- CH3N(CH3)CH2CHN(CH3)CH3 loss from surface-bound Co(CH3N(CH3)CH2CHN(CH3)CH3), with both fragments remaining adsorbed, on Co/Si-terminated CoSi2(110): harmonic transition-state theory on RPBE//rev-vdW-DF2 log10 of the forward rate coefficient in s⁻¹ at 200 °C 12.9, log10 of the forward rate coefficient in s⁻¹ at 300 °C 13.0, log10 of the forward rate coefficient in s⁻¹ at 400 °C 13.0, log10(k_rev/s⁻¹) at 300 °C, per site at unit coverages 8.3
- gas-phase dissociative electron attachment e⁻ + ScCp2(SH) → ScCp(SH)⁻ + Cp: ωB97M-V//ωB97X-D3(BJ) (remark: not checked against measurements; a ground state's spin is unsure) thermodynamic threshold energy at 0 K 3.67 eV
- bare AlN(10-10) surface, ordered monolayer of the amine C8H19N (R-NH2 → RNH2*, R = octyl), surface density 3.24 molecules per nm², 1 in each cell: rev-vdW-DF2 (remark: this kind of calculation missed its lab check; such changes were mostly too negative; protons moved, so the layer isn't quite the equation's product) vacuum level shift ΔE_vac on coating, excluding band bending -0.36 eV
- alpha-Ge, bismuth–arsenic complex (BiGe–AsGe), overall spin moment 1 μB when the defect charge is +1, 0 μB when it is 0: HSE (remark: one charge is never the lowest (negative U); it has rearranged away from the named sites; the carrier changes its orbital on the way; one vibration describes it poorly; from an extrapolated curve; such barriers missed their lab check, and real ones can be far lower) classical barrier for electron capture at charge state +1 (configuration-coordinate diagram) 0.00 eV, Eb (Marcus), electron capture, q = +1 0.00 eV, Marcus barrier height for hole trapping at the defect with charge 0 0.09 eV